Computed values

low-density amorphous structure of InGaZnO4 at 4.75 grams per cubic centimetre, O atom (neighbours Ga at 1.87 Å (which has 3 O), Zn at 1.93 Å (4 O), In at 2.19 Å (5 O), In at 2.63 Å (4 O); 2.85 Å from the defect) at an O vacancy (charge +1; the missing O was bonded to 2 In and 1 Ga; nearest metals Ga at 1.8 Å, In at 2.1 Å, Zn at 3.3 Å, In at 3.5 Å and In at 3.7 Å); HSE06 on r²SCAN geometries (remark: not checked against measurements; a learned potential made the glass; this form is never the stable one in HSE06); contact hyperfine parameter for O-17: -97.0 MHz; smallest-magnitude principal component of the oxygen-17 hyperfine interaction: -79.0 MHz; ¹⁷O hyperfine principal value (intermediate in magnitude): -80.0 MHz; principal value of A(¹⁷O) with the largest magnitude: -133 MHz